1. CoNiZn2 (space group Cmmm): r2SCAN colour CIELAB (L*) 81, colour CIELAB (a*) 0.00, colour CIELAB (b*) 5, colour CIELAB (C*) 5
2. CaCu5Ga2 (space group Immm): r2SCAN colour CIELAB (L*) 90, colour CIELAB (a*) 1, colour CIELAB (b*) 16, colour CIELAB (C*) 16
3. Ca2AgAu7 (space group P-4m2): r2SCAN colour CIELAB (L*) 77, colour CIELAB (a*) -1, colour CIELAB (b*) 13, colour CIELAB (C*) 13
4. NiPdAu2 (space group P4/mmm): r2SCAN colour CIELAB (L*) 83, colour CIELAB (a*) 1, colour CIELAB (b*) 6, colour CIELAB (C*) 6
5. Zr2AuGe2 (space group P4/mbm): r2SCAN colour CIELAB (L*) 75, colour CIELAB (a*) 2, colour CIELAB (b*) -3, colour CIELAB (C*) 3
6. HfZrBi4 (space group P2/m): r2SCAN+rVV10 colour CIELAB (L*) 80, colour CIELAB (a*) 1, colour CIELAB (b*) 2, colour CIELAB (C*) 3
7. Nb6MoSn (space group Pm-3): r2SCAN colour CIELAB (L*) 83, colour CIELAB (a*) 0.00, colour CIELAB (b*) 3, colour CIELAB (C*) 3
8. TiPtCu2Zn (space group P21/m): r2SCAN colour CIELAB (L*) 78, colour CIELAB (a*) 2, colour CIELAB (b*) 3, colour CIELAB (C*) 4
9. Ta3As (space group I-4): r2SCAN colour CIELAB (L*) 78, colour CIELAB (a*) 1, colour CIELAB (b*) 1, colour CIELAB (C*) 1
10. SrAuGa2Al (space group Imm2): r2SCAN colour CIELAB (L*) 82, colour CIELAB (a*) -3, colour CIELAB (b*) 5, colour CIELAB (C*) 6
11. SrPdAgGa2 (space group I-4m2): r2SCAN colour CIELAB (L*) 85, colour CIELAB (a*) -4, colour CIELAB (b*) 7, colour CIELAB (C*) 8
12. Zr6Pt7Ga16 (space group Fm-3m): r2SCAN colour CIELAB (L*) 76, colour CIELAB (a*) 3, colour CIELAB (b*) -2, colour CIELAB (C*) 4